C₂Si(112̄0) in P3m1, #156, 8.8 Å thick by LDA (remark: doubtful: it includes the strain energy of another functional's geometry) → γ_surf 2.49 J/m²